First-principles data

Ba2CuZn (P6_3/mmc), (10-10) slab, 7.7 Å film by HSE06 (remark: doubtful: it includes the strain energy of another functional's geometry) → surface energy 0.52 J/m²
SrLa2SnO6 (P2_1/c), (001) slab, 6.0 Å film by HSE06 → mean distance to the nearest neighbour 2.199 Å, distance between the film's outermost nuclei 4.869 Å, shortest distance between two atoms 1.932 Å
CoSbS3 (C2/m), isolated sheet, 2 layers by rev-vdW-DF2 → cleavage energy 0.38 J/m²
Rb2LaBiS4 (P2/m), neutral Bi_{La}, 32-atom cell, from the pure elements by HSE06 → formation energy 5.13 eV